Bi1 Br5 I1 Na2 Tl1 in P1, No. 1 by r²SCAN+D4 (remark: doubtful: it includes the strain energy of another functional's geometry) → ΔH_mix relative to Na2TlBiI6 (R3) and Na2TlBiBr6 (R3) 6.952 meV/atom